GGA-PBE run on rhombohedral PbMgF6 in R-3, #148 finished: G = 22 GPa, Young modulus = 47 GPa
r2SCAN+rVV10 run on monoclinic cadmium metaarsenate (CdAs2O6) in C2/m, #12 finished: G = 29.3 GPa, Young modulus = 75.8 GPa
r²SCAN run on Eu2(CN2)Cl2 in C2/m finished: G = 19 GPa, Young modulus = 51 GPa
r²SCAN run on orthorhombic Zr3Cu4Ge4 in Immm, #71 finished: G = 74 GPa, Young modulus = 189 GPa
r2SCAN+rVV10 run on orthorhombic Rb2MgTi5O12 in Imm2, #44 finished: G = 33 GPa, Young modulus = 87 GPa
r2SCAN+rVV10 run on RbMn3CrO8 in P2/m finished: G = 33 GPa, Young modulus = 83 GPa
r²SCAN run on α-quartz beryllium difluoride finished: G = 25.4 GPa, Young modulus = 56 GPa
r²SCAN run on MoTc2Si in P4/mmm finished: G = 102 GPa, Young modulus = 273 GPa
GGA-PBE run on CrB-type tantalum monoboride finished: G = 213.9 GPa, Young modulus = 514 GPa
r²SCAN run on hexagonal Hf3Ta3NiGa2 in P-62m, #189 finished: G = 78 GPa, Young modulus = 202 GPa
r²SCAN run on hexagonal GdPtAs in P63/mmc, #194 finished: G = 48 GPa, Young modulus = 126 GPa
r²SCAN run on orthorhombic LiMgVO4 in Cmcm, #63 finished: G = 61 GPa, Young modulus = 152 GPa